Calculated properties

G0W0@ωB97X-D3(BJ)//ωB97X-D3(BJ) gives gaseous Me2NNH2 (name: 1,1-dimethylhydrazine) (remark: not checked against measurements) a BE of occupied level 10 (levels counted from the highest, degeneracies grouped) of 20.4 eV, a BE of occupied level 11 (levels counted from the highest, degeneracies grouped) of 23.1 eV, a BE of occupied level 12 (levels counted from the highest, degeneracies grouped) of 25.6 eV and a BE of occupied level 13 (levels counted from the highest, degeneracies grouped) of 30.2 eV.